Q: What does PBEsol give for Si segregated to a substitutional site at the Σ5 (310)[001] STGB in fcc Cu (uniaxial tensile strain along the GB normal at 0 K with fixed transverse dimensions, one silicon atom per 0.20 nm² of GB, bicrystal of 40 sites, 3.6 Å wide at its narrowest, 12 Å between GBs) (remark: not checked against measurements; too small to tell from the scatter between runs)?
A: The gain in theoretical tensile strength over the clean boundary (negative if weakened) is -0.9 %.

Q: What does r2SCAN give for a Co substitutional on Zr in ordered Hf0.5Zr0.5O2 (P-1) (atomically ordered alloy)?
A: The r_min(Co–O), charge state q = +1 is 1.74 Å, the distance of the Co atom from the lattice site, charge +1 is 0.36 Å, the r_min(Co–O), charge state q = -3 is 1.99 Å and the distance of the Co atom from the lattice site, charge -3 is 0.43 Å.

Task: estimate the r2SCAN+rVV10 result for the tetragonal phase of Hf0.5Zr0.5O2 (space group P42/nmc) with N and F substituted on 3.12% and 3.12% of the anion sites, respectively (cell and ions relaxed to zero stress, single Hf16Zr16O60N2F2 SQS cell) (remark: not checked against measurements; the tetragonal cell is distorted, and is tetragonal only on average).
Answer: min(apc, bpc, cpc) 5.079 Å, second-longest pseudocubic lattice parameter 5.091 Å and max(apc, bpc, cpc) 5.204 Å

Task: estimate the r2SCAN result for a Mg substitutional on Si adjacent to the C self-interstitial in 4H-carborundum (4H polytype, charge -1, Cs symmetry, local vibrational mode: the only one, mainly a stretch of C-C).
Answer: vibrational frequency in the harmonic approximation 1832 cm-1, ω_harm (¹²C → ¹³C at the defect's C) 1797 cm-1 and ω_harm (¹²C → ¹³C at one C 1.28 Å from defect C) 1797 cm-1

Task: estimate the optB88-vdW//rev-vdW-DF2 result for the reaction Al(N(CH3)2)3* → Al(N(CH3)2)2* + N(CH3)2* on Al-terminated RuAl(100) precovered with 1.9 PF3 per nm² (A = 1.61 nm²) (remark: the same calculation in rev-vdW-DF2 missed its lab check on clean surfaces' barriers; only an estimate, as no saddle converged; a reactant or product has no intact minimum).
Answer: transition-state energy relative to the gas-phase reactant -2.19 eV and transition-state energy relative to that on the clean surface, both referenced to the gas phase 0.08 eV

Task: estimate the transition-state theory with Eckart tunneling on ωB97M-V//ωB97X-D3(BJ) result for the gas-phase ligand exchange WH2F4 + SiH4 → WH3F3 + SiH3F (remark: not checked against measurements; a structure keeps a stray imaginary mode).
Answer: base-10 logarithm of the high-pressure-limit probability of reaction per collision at 100 °C -6.2, base-10 logarithm of the high-pressure-limit probability of reaction per collision at 200 °C -5.7, base-10 logarithm of the high-pressure-limit probability of reaction per collision at 300 °C -5.4 and base-10 logarithm of the high-pressure-limit probability of reaction per collision at 400 °C -5.2

Q: What does r2SCAN+rVV10 give for Cl2 adsorbed on hydroxylated wurtzite ZnO(0001), with 5.6 bridging OH per nm² (coverage 0.92 per nm², reacted: split into Cl (on Zn) and Cl (on O and Zn), 1 Cl-Cl bond opened) (remark: not checked against measurements; the slab has an unscreened polarization field; other products may be lower)?
A: The reactive adsorption energy from the gas (negative if exothermic) is -2.29 eV.

Q: What does PBE0-D3(BJ)/SMD//B3LYP-D4 give for Hf–O bond cleavage in Hf(OH)2F-OHf(OH)3 (a cluster model of HfO2) by H3PO4 in aqueous solution (1 M etchant, 3 extra explicit solvent waters, competing path to the lowest found, bond from metal to incoming group forms first) (remark: this method missed its lab check; the metal has fewer neighbors than in many solids, so may react far more easily than its film; the metal may hold too few waters; ωB97M-V's barriers on metals are below measured ones; forms with a further bridge, which can be much lower, were left out)?
A: The Gibbs free energy barrier at 25 °C (largest rise from the reactants or any preceding minimum) is 47.3 kJ/mol.

Task: estimate the r2SCAN+rVV10 result for the reaction Zn(C2H5)2(g) + NH2* → NH(ZnC2H5)* + C2H6(g) (exchange with a surface group; the two bonds swap partners) at a surface Al atom on (10-10)-oriented AlN surface, otherwise free of adsorbates (H* on a neighboring N, 1.23 nm² periodic cell) (remark: the saddle covers only a later part of the step; charges from the smooth valence density).
Answer: Bader charge on the reacting N atom in the transition state -1.65 e, Bader charge on the reacting H atom in the transition state 0.32 e, Bader charge on the reacting Zn atom in the transition state 0.95 e and Bader charge on the reacting C atom in the transition state -0.43 e

Q: What does optB86b-vdW on r2SCAN geometries give for a substitutional Y impurity in hafnium metal (Hf) (P63/mmc) (remark: not checked against measurements)?
A: The dissolution energy of Y, referenced to bulk Y is 0.38 eV.

Q: What does DD-r2SCAN + one-dimensional multiphonon theory with HSE06 coupling give for a Rh substitutional on In in cubic indium monophosphide (F-43m) (total magnetic moment 1 μB for q = +1 and 2 μB for q = 0) (remark: the spin is unsure; from an extrapolated curve; such values missed their lab check badly, and real capture can be far faster)?
A: The direct NMP hole capture cross section, 300 K, charge state 0 is 2.2e-17 cm².

Q: What does CCSD(T)//ωB97X-D3(BJ) give for electron-attachment-induced dissociation of gaseous AlCl3(thf) into Cl and a loose complex of fragments with overall formula AlCl2(thf)⁻ (thf: tetrahydrofuran) (remark: not checked against measurements)?
A: The thermochemical threshold at 0 K is 3.91 eV.

Q: What does r2SCAN give for an Mg atom dissolved interstitially in amorphous Ta36Si14N50 (optimized from starting points in the largest free-volume pockets, avg. over sites) (remark: this method missed its lab check; a learned potential made the glass; some hops end in hardly any well; the glass settled further at some sites; an estimate, as the glass settled further at some sites; single hops understate the barrier to diffusion)?
A: The saddle-point solution energy of the lowest-barrier hop vs. bulk Mg is 1.51 eV.

Task: estimate the CCSD(T)//ωB97X-D3(BJ) result for the gas-phase ion-pair formation e⁻ + LaCl2(NEtMe) → LaCl2⁻ + NEtMe⁺ (rearranged) + e⁻ (remark: not checked against measurements).
Answer: thermochemical threshold at 0 K 7.64 eV

Q: What does HSE06 ΔSCF on r2SCAN geometries give for an O atom (of a hydroxyl; neighbours Ga at 2.02 Å (which has 5 O), Zn at 2.04 Å (3 O), In at 2.29 Å (6 O); H at 0.974 Å; 0.97 Å from the defect) at interstitial H (charge -1; as a hydroxyl; nearest metals Zn at 2.3 Å, Ga at 2.3 Å, In at 2.5 Å, Ga at 2.8 Å and Ga at 3.0 Å) in amorphous In-Ga-Zn oxide (In:Ga:Zn = 1:4:1) (remark: a learned potential made the glass; metals trap two of the electrons, and in HSE06 such forms are almost never as stable as charge +1; without the cell's charged background, about 0.2 eV higher per unit of positive charge)?
A: The O 1s XPS binding energy shift vs. the mean over O atoms in the defect-free film is 1.33 eV.

Q: What does r2SCAN+rVV10 on rev-vdW-DF2 geometries give for an ordered monolayer of the carboxylic acid C12H22O2 (R-COOH → RCOO* + ½ H2, R = undec-10-enyl) on pristine (111) facet of Ag (5.56 molecules/nm², 2 per cell) (remark: this kind of calculation missed its lab check; such changes were mostly too negative)?
A: The ΔΦ is 0.17 eV.